First-principles data

## calcium copper plutonium oxide (CaCuPu2O8) [Cmmm, no. 65]
r2SCAN results
formation energy: -2.4 eV atom⁻¹

## lithium iron iodide (LiFeI4) [P-42c, no. 112]
r²SCAN+U+rVV10 results
formation energy: -0.6 eV atom⁻¹

## lanthanum rhodium platinum boride (La2Rh4PtB4) [Fmmm, no. 69]
r2SCAN results
formation energy: -0.7 eV atom⁻¹

## La3Pt6Ga2 intermetallic [Im-3m, no. 229]
r2SCAN results
formation energy: -1.0 eV atom⁻¹